Simulation summary

Crystal; Symmetry; Case; experiment; Functional; Remark; Formation energy [eV atom⁻¹]
rhombohedral HgSnSTe; R3m; -; -; DFT (PBE); -; -0.14
rhombohedral SnSi6C5Ge2; R3m; -; -; rev-vdW-DF2; -; 0.24
rhombohedral HfTiSi2; R-3m; -; -; PET-OMat-S (machine-learned potential); -; -0.49
Sc2SiGeO7; Cm; -; -; DFT (PBEsol); -; -2.95
TiNbSi2; R-3m; -; -; LAK; -; -0.30
tetragonal Cd2SeS; P4/mmm; -; -; PET-OMAD-S (machine-learned potential); doubtful: it includes the strain energy of another functional's geometry; -0.49
monoclinic MgCdZn2O4; Pm; -; -; DFT-LDA; doubtful: it includes the strain energy of another functional's geometry; -1.75
Cu3Au-type MnPd3; -; -; -; vdW-DF-cx; doubtful: it includes the strain energy of another functional's geometry; -0.17
trigonal GaB2N2P; P3m1; -; -; DFT-LDA; -; -0.61
rutile molybdenum dioxide; -; -; formation enthalpy = -130 kcal/mol (tetragonal, TiO2 type, 298 K); DFT-LDA; doubtful: it includes the strain energy of another functional's geometry; -2.15
ThCr2Si2-type SrPd2Sb2; -; -; -; MACE-MPA-0 (machine-learned potential); -; -0.75
orthorhombic CsTiOSe; Pmm2; -; -; DFT (PBEsol); -; -1.54
trigonal Ga3AlN2P2; P3m1; -; -; PET-OMat-S (machine-learned potential); -; -0.31
HfMoZr2Te8; -; two-dimensional crystal; -; DFT (PBE); -; -0.62
rhombohedral Ta4Si3; R3m; -; -; DFT (PBE); -; 0.07
BaPbHf2O6; Amm2; -; -; DFT (PBE); doubtful: it includes the strain energy of another functional's geometry; -2.99
hexagonal ZrMoN2; P-6m2; -; -; DFT (PBEsol); -; -1.06
rhombohedral FeCo3O8; R-3; -; -; DFT (PBE); -; -0.83
tetragonal SiGeO4; I-4m2; -; -; DFT (PBE); -; -1.99
ScYN2; C2; -; -; PET-OMAD-S (machine-learned potential); -; -1.93
tetragonal Pb2NbTaO6; P4/mmm; -; -; SevenNet-0 (machine-learned potential); -; -2.02
Ni3Cu3Sn2; Pmm2; -; -; PET-OMat-S (machine-learned potential); -; -0.08
orthorhombic TaTi2NbSi8; Amm2; -; -; DFT (PBEsol); -; -0.55
CdHgZnSe3; P3m1; -; -; PBE+D3(BJ); -; -0.43
La2AgZnSb4; P-4m2; -; -; PET-OMAD-S (machine-learned potential); -; -0.71
orthorhombic Na2SrV4; Ima2; -; -; DFT (PBE); -; 0.75
orthorhombic RuCuAl4; Cmmm; -; -; LAK; doubtful: it includes the strain energy of another functional's geometry; -0.40
orthorhombic AgLiTa2O6; Cmmm; -; -; PW91; doubtful: it includes the strain energy of another functional's geometry; -2.33
monoclinic BiSbTe3; Cm; ordering with Cm symmetry, 56% of pairs unlike; -; LAK; doubtful: it includes the strain energy of another functional's geometry; -0.05
Cd2Si2Sb3I3; Cm; -; -; MACE-MPA-0 (machine-learned potential); doubtful: it includes the strain energy of another functional's geometry; -0.09
monoclinic Hg5MnSe2Te4; Cm; -; -; revTPSS; doubtful: it includes the strain energy of another functional's geometry; -0.13
tetragonal PtZn3Se3Te; P4/mmm; -; -; DFT (PBEsol); -; -0.29